Simulation summary

Task: estimate the r2SCAN+U result for NiF2 (nickelous fluoride) [Pbcn].
Answer: magnetic moment per atom 0.0 μ_B/atom

Task: estimate the r2SCAN+rVV10 result for KNO [Imm2].
Answer: magnetic moment per atom 0.0 μ_B/atom

Q: What does r2SCAN+U give for Cu2Co3O4 [P1]?
A: The magnetic moment per atom is 0.0 μ_B/atom.

Task: estimate the DFT (r2SCAN) result for Y2Sc3Ni3 [Pbcm] (remark: the magnetic order is undecided).
Answer: magnetic moment per atom 0.1 μ_B/atom

Task: estimate the HSEsol result for KNa2Sb [P-3m1].
Answer: magnetic moment per atom 0.0 μ_B/atom

Task: estimate the r2SCAN+rVV10 result for VTeS [C2/m] (remark: the magnetic order is undecided).
Answer: magnetic moment per atom 0.5 μ_B/atom

Q: What does DFT (r2SCAN) give for Y4CoSi2 [Pm]?
A: The magnetic moment per atom is 0.0 μ_B/atom.

Q: What does r2SCAN+U+rVV10 give for Sn2Sb2O6(C2O4) [C2/m]?
A: The magnetic moment per atom is 0.0 μ_B/atom.

Q: What does DFT (r2SCAN) give for MgAu [Pnma]?
A: The magnetic moment per atom is 0.0 μ_B/atom.

Q: What does DFT (r2SCAN) give for CuGa2Si2N5 [Pbcn]?
A: The magnetic moment per atom is 0.0 μ_B/atom.

Task: estimate the DFT (r2SCAN) result for Ti4O5 [I4/m].
Answer: magnetic moment per atom 0.0 μ_B/atom

Task: estimate the r2SCAN+rVV10 result for CuS (copper(II) sulphide) [P-3m1].
Answer: magnetic moment per atom 0.0 μ_B/atom

Q: What does r2SCAN+rVV10 give for PtSnO [P-1]?
A: The magnetic moment per atom is 0.0 μ_B/atom.

Q: What does DFT (r2SCAN) give for YCo3Ti2N4 [P1] (remark: the magnetic order is undecided)?
A: The magnetic moment per atom is 0.6 μ_B/atom.

Task: estimate the DFT (r2SCAN) result for AgZrO3 [P-1].
Answer: magnetic moment per atom 0.0 μ_B/atom

Task: estimate the r2SCAN+rVV10 result for KCrTe2 [Fd-3m].
Answer: magnetic moment per atom 0.8 μ_B/atom